First-principles data

Compound  Symmetry  System  Method  Result  measured
CoGaF6  R-3  +1.5% uniaxial strain along [0001]  CHGNet 0.3.0 (machine-learned potential)  E(ε) − E(0) 0.345 meV per atom; uniaxial stress (+ tensile, − compressive) 0.619 GPa  -
FeSi  P21/c  -  r2SCAN  net magnetic moment μ 0.48 μ_B/atom  FeSi (phase not stated): saturation moment per atom = 0.1 μB (5 K, disordered alloy, per Fe atom, magnetisation measurements)